First-principles data

At the r2SCAN+rVV10 level, a (10-10)-oriented MgCuAs surface in P6₃mc (thickness t = 17.7 Å) shows a calculated band gap E_g of 0.0 eV.
At the r2SCAN level, a (010)-oriented Cs₂NH₅ surface in Cm (thickness t = 10.9 Å) shows a calculated band gap E_g of 2.8 eV.
At the LDA level, a (110)-oriented Ru₄AuAl₅ surface in P4/mmm (thickness t = 8.6 Å) shows a calculated band gap E_g of 0.0 eV.
At the HSE06 level, a (110) slab of Zr₃RhN (film thickness ~9 Å, plane indexed on the ordered lattice) shows a calculated band gap E_g of 0.0 eV.